According to vdW-DF-cx, Zr6CuBi2 [P-62m] has an energy of formation of -0.31 eV/atom. At the PET-OMat-S (machine-learned potential) level, Be2Cd3S4Te [R3m] shows an energy of formation of -0.58 eV/atom. According to DFT-LDA, W2Ru [I4/mmm] has an energy of formation of 0.28 eV/atom. According to PET-OMat-S (machine-learned potential), MgPd4Cu4 [I4/mmm] has an energy of formation of -0.24 eV/atom. At the GGA-PBEsol level, CaMn2NP [Cmcm] shows an energy of formation of -0.93 eV/atom. According to r²SCAN, BaCaSnAs2 [Cmc21] has an energy of formation of -1.04 eV/atom. At the MACE-MPA-0 (machine-learned potential) level, SnTeSe [P3m1] (remark: doubtful: it includes the strain energy of another functional's geometry) shows an energy of formation of -0.23 eV/atom. According to MS2, Ge7Si2C [R3m] (remark: doubtful: it includes the strain energy of another functional's geometry) has an energy of formation of 0.32 eV/atom. According to vdW-DF-C09, NiAgB2F8 [P-3m1] (remark: doubtful: it includes the strain energy of another functional's geometry) has an energy of formation of -2.15 eV/atom. At the GGA-PBEsol level, La2InTe [Pmmm] shows an energy of formation of -0.96 eV/atom. According to r²SCAN, CrV2WN4 [P-6m2] (P-6m2 order with 9% unlike pairs) has an energy of formation of -0.86 eV/atom. According to rev-vdW-DF2, HfSn2WSe8 [P3m1] has an energy of formation of -0.51 eV/atom.